## tetragonal hafnium zirconate in P-4m2, #115, -1.6% biaxial strain parallel to (110)
GW (G₀W₀@PBE) results
computed band gap: 5.81 eV

## cubic manganese metal in Fm-3m, #225
r2SCAN results
density of states within about 0.2 eV of the Fermi level: 1.282 states/eV per atom
mean Fermi velocity: 4.360 10⁵ m/s

## MgCdZn2Te4 in P3m1
PBE results
hole mass (harmonic mean over directions): 0.247 m_e

## A15 V3Ge in Pm-3n
r2SCAN results
lattice constant a: 4.740 Å
density: 7.032 g/cm³
mean distance to the nearest neighbour: 2.440 Å
shortest distance from V to its first shell of neighbours: 2.370 Å
longest distance from V to its first shell of neighbours: 2.902 Å
expt.: a = 4.78 Å (A15)

## rhombohedral HgZnTe$_2$ in R3m, #160
PBE+D3(BJ) results
remark: doubtful
elastic constant C44: 14.47 GPa
Poisson's ratio (Hill average): 0.340
longitudinal speed of sound in a polycrystal: 3.111 km/s
transverse speed of sound in a polycrystal: 1.532 km/s
elastic Debye temperature: 161.4 K

## orthorhombic InBAsSb in Pmm2, #25
PBE results
formation energy: 0.29 eV per atom

## tetragonal caesium lead iodide
GW (G₀W₀@PBE) results
computed smallest direct gap: 2.091 eV

## 4H-carborundum, (0001) biaxial strain, ε$_∥$ = +2.4%, ε$_⊥$ = 0
PET-OMAD-S+D3(BJ) (machine-learned potential) results
energy relative to the unstrained cell: 20.96 meV/atom
mean in-plane stress, positive in tension: 13.07 GPa

## orthorhombic Sc$_3$GaN$_4$ in Cmmm, #65
r2SCAN0 results
computed band gap: 2.59 eV

## HfZrV2Si4 in Pmm2, at 2.5 GPa
PBEsol results
volume: 15.1 Å³ per atom

## orthorhombic Al$_2$NAs in Pmn2$_1$, #31, under uniaxial strain of +2% in the [100] direction
r2SCAN+D3(BJ) results
density of states within about 0.2 eV of the Fermi level: 0.057 states/eV per atom

## trigonal In$_2$NAs in P3m1, #156, -1% biaxial strain parallel to (0001)
PBE+D3 results
volume: 21.8 Å³ per atom